Calculated properties

| formula | symmetry | system | functional | remark | result |
|---|---|---|---|---|---|
| vacancy on the Ga site near the interface of Si3N4 on both polar surfaces of Al0.25Ga0.75N | - | 3.2 Å into the Al0.25Ga0.75N from interface 1, the metal face, (0001), of Al0.25Ga0.75N against Si3N4, at a site bonded to 4 N, Fermi level at the VBM of Al0.25Ga0.75N, against α-Ga | r2SCAN | one site in one model; a broken-symmetry spin state; not checked against measurements | formation energy (charge +1) 7.17 eV |
| clean Ir(111) | - | W atom (in Cl3W; bonded to 3 Cl, and to 4 Ir of the surface) of the adsorbed product of the step WCl4* → WCl3* + Cl* (earlier: WCl5 dissociates at its bond to Cl), coverage 0.98 per nm² | r²SCAN ΔSCF on r²SCAN+rVV10 geometries | not checked against measurements; the product may have lower forms; less sure for a transition metal in a compound | core-level W 4f7/2 binding-energy shift (relative to W bonded to 6 F in gaseous WF6, after adding the adsorbate-free surface's work function) -7.94 eV; initial-state part of the W 4f7/2 shift (relative to W bonded to 6 F in gaseous WF6, after adding the adsorbate-free surface's work function) -3.56 eV; final-state (screening) part of the W 4f7/2 shift (relative to W bonded to 6 F in gaseous WF6, after adding the adsorbate-free surface's work function) -4.38 eV |
| Nb(CH3)3Cl2 + N2H4 → Nb(NH2NH)(CH3)3Cl + HCl (gas-phase protonolysis) | - | - | CCSD(T)//ωB97X-D3(BJ) | the same calculation in ωB97M-V missed its lab check on activation energies; a lower saddle may exist; a far lower saddle may exist; its basis overbinds saddles with such heavy atoms, so the barrier is probably too low | activation enthalpy at 298 K (from separated reactants, singlet path) 26.4 kJ/mol |
| Pd2Al3 | P-3m1 | D513 structure, in tension along [10-10], other stresses relaxed | r2SCAN | not checked against measurements | engineering tensile strain at the peak stress 20 % |
| amorphous In-Zn-O with In:Zn = 5:1 | - | O atom (bonded to 3 In and 1 Zn; 3.20 Å from the defect) at an O vacancy (charge 0; the missing O was bonded to 3 In; nearest metals In at 1.8 Å, In at 1.9 Å, In at 2.4 Å, Zn at 3.0 Å and In at 3.8 Å) | r2SCAN | not checked against measurements; a learned potential made the glass; with the core hole its sign may differ | initial-state O 1s binding-energy shift (relative to its element's mean in the defect-free film) -0.10 eV; initial-state O 1s binding-energy shift (relative to the same atom without the defect) 0.01 eV |
| wurtzite GaN with Ca on 8.33% of the cation sites and Si on 8.33% of the cation sites | - | (0001) film at 0% biaxial strain, one quasi-random Ga40Ca4Si4N48 cell, uniform polarization reversal through the layered hexagonal structure | r²SCAN+rVV10 | - | volume per cation site (at the transition state) 22.24 Å³; c/a ratio (at the transition state) 1.566; calculated band gap (at the transition state) 2.06 eV |
| product complex for the gas-phase protonolysis reaction SiH3N(CH3)2 + CH3C(O)OH → SiH3OC(CH3)(O) + HN(CH3)2 | - | singlet | ωB97M-V//ωB97X-D3(BJ) | not checked against measurements | enthalpy at 298 K relative to the separated reactants -72.6 kJ/mol |
| cubic perovskite SrTiO3 | - | In_Ti | DD-RSH-CAM | set by a bond between the host's own atoms, which hardly bind the guest; this method missed its lab check | transition level above valence band (+1/-1) 1.03 eV; transition level below conduction band (+1/-1) 3.24 eV |
| aminated monoclinic-phase HfO2(001) surface with 3.8 nm⁻² bridging NH2 plus 3.8 nm⁻² bridging OH | - | band of the twist of NH2 bonded to two Hf (mixed with the wag of NH2 bonded to two Hf; one mode per cell) at the reacting site before the step N-H* + SiMe3(NMe2) → N-SiMe3* + HNMe2, 1.1 nm² cell | r²SCAN+rVV10 | such values missed their lab check in r2SCAN+rVV10; less sure, as it couples to atoms that were held | harmonic wavenumber 689 cm-1; harmonic wavenumber with D in place of H 498 cm-1 |
| single F atom inserted into amorphous Ru37Ta37N26 | - | mean over cells, without zero-point energy | RPBE on rescaled r²SCAN geometries | not checked against measurements; for H in metallic glasses such barriers are mostly above the measured ones; a learned potential made the glass | activation energy of permeation (per atom, from F2 gas) -0.02 eV |
| HF2⁻ + NH4⁺ cleavage of SiF3-H at its Si-H bond in water | - | 3 further explicit waters, etchant at 1 mol/L, its parts already together, associative path | ωB97M-V/C-PCM//B3LYP-D4 | this method missed its lab check | Gibbs energy of the fourth intermediate relative to the separated reactants (adduct, 25 °C) 3.8 kJ/mol; Gibbs energy of the fifth transition state relative to the separated reactants (Si-H breaks and H transfer, 25 °C) 11.9 kJ/mol; Gibbs energy of the product complex relative to the separated reactants (25 °C) -121.9 kJ/mol |
| luzonite Ga3AlAs4 | - | Ag_Al, an ordered alloy | r2SCAN | - | distance from the Ag atom to its nearest neighbour, As (charge -1) 2.52 Å; displacement of the Ag atom from the lattice site (charge -1) 0.02 Å; distance from the Ag atom to its nearest neighbour, As (charge -2) 2.51 Å; displacement of the Ag atom from the lattice site (charge -2) 0.01 Å |